{"compound": "Si in place of one W atom 2.2 Å below the W(110) surface", "method": "rev-vdW-DF2", "height of Si above the clean surface's top atoms [Å]": -2.19, "displacement of Si from the lattice site [Å]": 0.02, "distance from Si to the nearest W [Å]": 2.69, "Bader charge of Si [e]": -0.22, "largest displacement of a host atom [Å]": 0.08}
{"compound": "Si in place of one Ir atom in the top plane of the Ir(111) surface", "method": "rev-vdW-DF2", "height of Si above the clean surface's top atoms [Å]": -0.07, "displacement of Si from the lattice site [Å]": 0.07, "distance from Si to the nearest Ir [Å]": 2.62, "Bader charge of Si [e]": 0.65, "largest displacement of a host atom [Å]": 0.03}
{"compound": "Al-terminated NiAl(100) slab with Si substituted at one Al site 2.9 Å below the surface", "method": "rev-vdW-DF2", "height of Si above the clean surface's top atoms [Å]": -2.89, "displacement of Si from the lattice site [Å]": 0.03, "distance from Si to the nearest Ni [Å]": 2.42, "distance from Si to the nearest Al [Å]": 2.86, "Bader charge of Si [e]": 0.23, "largest displacement of a host atom [Å]": 0.14}
{"compound": "Si in place of one Rh atom 0.5 Å below the Si-terminated MnP-type RhSi(011) surface", "system": "axes b < a < c, Si relaxes off the site", "method": "rev-vdW-DF2", "height of Si above the clean surface's top atoms [Å]": 0.24, "displacement of Si from the lattice site [Å]": 0.95, "distance from Si to the nearest Rh [Å]": 2.40, "distance from Si to the nearest Si [Å]": 2.45, "Bader charge of Si [e]": 0.24, "largest displacement of a host atom [Å]": 0.34}
{"compound": "Si in place of one Co atom 4.1 Å below the Al/Co-terminated CoAl(110) surface", "method": "rev-vdW-DF2", "height of Si above the clean surface's top atoms [Å]": -4.02, "displacement of Si from the lattice site [Å]": 0.12, "distance from Si to the nearest Al [Å]": 2.53, "distance from Si to the nearest Co [Å]": 2.69, "Bader charge of Si [e]": -1.40, "largest displacement of a host atom [Å]": 0.17}
{"compound": "Si in place of one Ti atom 1.3 Å below the Si-terminated C49-TiSi2(021) surface", "system": "axes a < c < b, Si relaxes off the site", "method": "rev-vdW-DF2", "remark": "the real surface would probably be partly covered by its own adatoms", "height of Si above the clean surface's top atoms [Å]": 0.23, "displacement of Si from the lattice site [Å]": 1.56, "distance from Si to the nearest Si [Å]": 2.37, "Bader charge of Si [e]": 0.07, "largest displacement of a host atom [Å]": 0.25}
{"compound": "single silicon solute atom on a substitutional site 4.6 Å below the (110) surface of tantalum", "method": "rev-vdW-DF2", "height of Si above the clean surface's top atoms [Å]": -4.59, "displacement of Si from the lattice site [Å]": 0.02, "distance from Si to the nearest Ta [Å]": 2.83, "Bader charge of Si [e]": -0.92, "largest displacement of a host atom [Å]": 0.07}
{"compound": "Si-doped stepped Rh(211) (one dopant atom on the Rh site 2.2 Å below the surface)", "method": "rev-vdW-DF2", "height of Si above the clean surface's top atoms [Å]": -2.24, "displacement of Si from the lattice site [Å]": 0.05, "distance from Si to the nearest Rh [Å]": 2.51, "Bader charge of Si [e]": 0.79, "largest displacement of a host atom [Å]": 0.10}
{"compound": "Si in place of one Mo atom 0.1 Å below the Mo/Si-terminated tetragonal MoSi2(110) surface", "method": "rev-vdW-DF2", "height of Si above the clean surface's top atoms [Å]": -0.19, "displacement of Si from the lattice site [Å]": 0.09, "distance from Si to the nearest Si [Å]": 2.54, "distance from Si to the nearest Mo [Å]": 3.05, "Bader charge of Si [e]": -0.08, "largest displacement of a host atom [Å]": 0.13}
{"compound": "Si in place of one N atom in the top plane of the N-terminated ε-TaN(10-11) surface", "system": "Si relaxes off the site", "method": "rev-vdW-DF2", "remark": "metastable, as the impurity lies lower away from the site", "height of Si above the clean surface's top atoms [Å]": 0.95, "displacement of Si from the lattice site [Å]": 0.96, "distance from Si to the nearest Ta [Å]": 2.48, "Bader charge of Si [e]": -0.68, "largest displacement of a host atom [Å]": 0.11}
{"compound": "atomic Si on the Al-terminated θ-CuAl2(001) surface", "system": "1.4 Si atoms/nm², most stable site", "method": "rev-vdW-DF2", "height of Si above the clean surface's top atoms [Å]": 1.37, "distance from Si to the nearest Cu [Å]": 2.49, "distance from Si to the nearest Al [Å]": 2.58, "Bader charge of Si [e]": -1.33}
{"compound": "Si in place of one Ru atom 2.2 Å below the Ru/Si-terminated CsCl-type RuSi(110) surface", "method": "rev-vdW-DF2", "remark": "metastable, as a structure with a displaced host atom lies lower", "height of Si above the clean surface's top atoms [Å]": -2.00, "displacement of Si from the lattice site [Å]": 0.27, "distance from Si to the nearest Ru [Å]": 2.42, "distance from Si to the nearest Si [Å]": 2.56, "Bader charge of Si [e]": 0.42, "largest displacement of a host atom [Å]": 0.50}
{"compound": "Si-doped Ti(0001) (one substitutional Si in the topmost layer)", "method": "rev-vdW-DF2", "remark": "magnetic, but relaxed without spin", "height of Si above the clean surface's top atoms [Å]": 0.10, "displacement of Si from the lattice site [Å]": 0.10, "distance from Si to the nearest Ti [Å]": 2.80, "Bader charge of Si [e]": -1.52, "largest displacement of a host atom [Å]": 0.13}
{"compound": "antisite Si (Nb site, 4.1 Å deep) in Si-terminated NbSi₂(101̄2)", "method": "rev-vdW-DF2", "height of Si above the clean surface's top atoms [Å]": -3.83, "displacement of Si from the lattice site [Å]": 0.77, "distance from Si to the nearest Si [Å]": 2.42, "distance from Si to the nearest Nb [Å]": 2.65, "Bader charge of Si [e]": -0.13, "largest displacement of a host atom [Å]": 0.35}